Calculated properties

With r²SCAN, we obtain for an O atom (bonded to 2 In, 1 Ga and 1 Zn; 2.65 Å from the defect) at interstitial H (charge +1; as a hydroxyl; nearest metals Ga at 2.4 Å, In at 2.6 Å, In at 2.8 Å, Zn at 2.9 Å and Ga at 3.1 Å) in amorphous InGaZnO4 (cooled at 270 K/ps) (remark: not checked against measurements; a learned potential made the glass; without the cell's charged background, about 0.2 eV higher per unit of positive charge; with the core hole its sign may differ) an initial-state oxygen 1s core-electron binding energy minus its mean value in the film without defects of 0.05 eV and a defect-induced initial-state shift in the O 1s binding energy of the same atom of 0.10 eV.